Simulation summary

[HSE06] Ta₃Cr in P4/mmm, no. 123, -1% biaxial strain in the (100) plane: minimum optical phonon frequency ω_min at the Γ point (imaginary modes negative) = 83.40 1/cm
[optB86b-vdW] Hf2CoN in Cmcm: DOS within ~0.2 eV of EF = 0.713 states/eV per atom
[HSEsol] W₂TiCr₃ in Amm2, no. 38: calculated bandgap energy = 0.00 eV
[MACE-MPA-0 (machine-learned potential)] Ag2Ni5 in I4/mmm: cell volume per atom = 12.9 Å³/atom
[LDA] RbAcS2 in P63/mmc: hole effective mass (harmonic mean over directions) = 2.257 m_e
[PBEsol] YNi₄Si in Cmmm, no. 65: intrinsic resistivity at 300 K = 14.5 uOhm cm
[r²SCAN] alpha-SrSiO₃ in C2/c, no. 15, -1.6% biaxial strain in the (100) plane: E(ε) − E(0) = 3.967 meV atom⁻¹, ⟨σ∥⟩ (tension positive) = -2.717 GPa
[PBEsol] La₃ZnN₃ in P4/mmm, no. 123: cell volume per atom = 17.6 Å³/atom